At the hybrid DFT (HSE06) level, C7H3NO6U in P21/c shows a calculated band gap of 4.2 eV.

At the DFT (r2SCAN) level, Ti5MnSe10 in P-1, no. 2 shows a C24 of 8.7 GPa, a C25 of -2.7 GPa, a C26 of -0.7 GPa, a C34 of 19.8 GPa, a C35 of 3.8 GPa and a C36 of -1.0 GPa.

At the DFT (r2SCAN) level, MoRh2Ba3O9 in P6_3/mmc, no. 194 shows a ΔE_hull of 0.0 meV atom⁻¹, a cohesive energy per atom of 5.50 eV/atom and a density ρ of 7.03 g/cm³.

According to DFT (r2SCAN), AlPtGd in Pnma, no. 62 has a formation energy from the elements of -1.2 eV/atom.